[r²SCAN] rutile germanium oxide, arsenic–fluorine defect pair (As_Ge–F_O), net charge 0 e: Q_O (Bader, single atom at r = 2.1 Å from the defect centre) = -1.26 e, Q_Ge (Bader, single atom at r = 2.3 Å from the defect centre) = 2.61 e, average partial charge from Bader analysis of 2 oxygen atoms 2.3 Å away from the defect center = -1.26 e, Q_O (Bader, single atom at r = 2.5 Å from the defect centre) = -1.27 e, Q_Ge (Bader, single atom at r = 2.6 Å from the defect centre) = 2.60 e, average partial charge from Bader analysis of 2 oxygen atoms 2.8 Å away from the defect center = -1.28 e